First-principles data

According to r2SCAN meta-GGA, (111) cleavage through a layer of substitutional Ta on Al sites in Al (aluminum) (Fm-3m) (3.63 Ta per nm² or 1 per 4 primitive cells of the plane, neutral cell, cut between atomic planes 2.30 Å apart) (remark: not checked against measurements) has a change in the rigid work of separation per Ta atom (from the pure crystal's) of 0.61 eV, a peak traction (in rigid separation) of 15.9 GPa and a relative change in the peak traction (from the pure crystal's) of 16.7 %.